Simulation summary

- ordered VSe$_{0.75}$S$_{1.25}$ (Cm): r²SCAN+D3(BJ) E$_f$ -1.00 eV/atom
- BeZn3SeS3 (Pmm2): optB88-vdW E$_f$ -0.95 eV/atom
- ordered In$_{0.5}$Ga$_{0.5}$Sb$_{0.5}$As$_{0.5}$ (P4/nmm): DFT-LDA (remark: doubtful: it includes the strain energy of another functional's geometry) E$_f$ 0.02 eV/atom
- LaZrCo2Ge2 (P-3m1): r²SCAN E$_f$ -0.62 eV/atom
- Ag2ZnTiS4 (I-4): MS0 (remark: doubtful: it includes the strain energy of another functional's geometry) E$_f$ -0.70 eV/atom
- Rb$_3$NaAuICl$_2$ (Pm): PBEsol+D3(BJ) E$_f$ -1.43 eV/atom
- AlCo$_2$Ni (P4/mmm): r²SCAN E$_f$ -0.26 eV/atom
- SbPO4 (Cmcm): r²SCAN+rVV10 E$_f$ -2.01 eV/atom
- Li$_2$BeSnSe$_4$ (I-4): TM E$_f$ -0.85 eV/atom
- Sr2ScO4 (I4/mmm): GGA-PBEsol E$_f$ -2.84 eV/atom
- AgSbSn (Amm2): SCAN+rVV10 (remark: doubtful: it includes the strain energy of another functional's geometry) E$_f$ 0.12 eV/atom
- VWGe$_4$ (C2/m): optB88-vdW (remark: doubtful: it includes the strain energy of another functional's geometry) E$_f$ 0.04 eV/atom
- Nb2NiAl3 (R-3m): r²SCAN E$_f$ -0.57 eV/atom
- YTiB4 (P6/mmm): GGA-PBEsol E$_f$ -0.86 eV/atom
- Mn$_2$PtSn (F-43m): HSE (remark: not the ground state) E$_f$ -0.32 eV/atom
- PbGe$_4$SeTe$_4$ (I4/mmm): HSE E$_f$ -0.12 eV/atom